Calculated properties

DFT-PBEsol predicts that Sr6Ag3AlSn2 (space group C2) (+2% uniaxial strain along [001]) has a density of states within about 0.4 eV of the Fermi level of 0.744 states/eV per atom, an energy relative to the unstrained cell of 1.462 meV/atom and a uniaxial stress, positive in tension of 0.574 GPa.